formula, symmetry, method, theoretical smallest direct gap [eV]
K2SnTe3, Cmce, AM05, 0.937